Simulation summary

* O_i in a-Ga-Zn-O (Ga:Zn = 1:2), site where it relaxes to a peroxide ion in the 0 charge state, with one O coordinated to Zn at 1.92 and 2.08 Å and the other to Ga at 1.88 Å and Zn at 2.03 Å: HSE06 (relaxed in HSE06) (remark: a learned potential made the glass; not checked against measurements, and a related check on crystals missed; one site in one model; includes a lasting rearrangement of the glass) U_eff -0.31 eV
* GeH4 adsorption complex on Si0.5Ge0.5(100)-(2x1) at an chlorine coverage of one atom per dimer atom, adsorbed without dissociation, 0.82/nm²: HSE06-D3//r2SCAN+rVV10 (remark: not checked against measurements; one random arrangement of the alloy) energy of adsorption, negative when adsorption is favorable -0.18 eV